cubic Au4MgSn (space group No. 216)
functional: N12
E_form: -0.13 eV atom⁻¹

tetragonal ordered Ti3Mo1.5W0.5Al (space group No. 107)
functional: BEEF-vdW
E_form: -0.21 eV atom⁻¹